{"compound": "zinc-blende GaAs", "space_group": "F-43m", "system": "Ti on Ga's site, charge +1", "method": "HSE06", "remark": "from a small supercell, whose images affect the defect strongly", "Ti-As bond length (4 nearest As atoms) [Å]": 2.47, "longitudinal force constant Φ_L(Ti–As) for the 4 As atoms nearest to Ti [eV/Å²]": 7.3}
{"compound": "cubic BAs", "space_group": "F-43m, no. 216", "system": "substitutional titanium impurity at the boron site, uncharged, 1 unpaired e⁻, titanium relaxed to a quasi-interstitial position beside the vacated site", "method": "r2SCAN", "remark": "rough, as its electronic state depends on the k-points", "d(Ti–As) for the 7th closest As atom among the neighbours of Ti and of its initial site [Å]": 3.97, "k_stretch(Ti–As) for the 7th closest As to Ti among those adjacent to it or to its initial site [eV/Å²]": 0.4}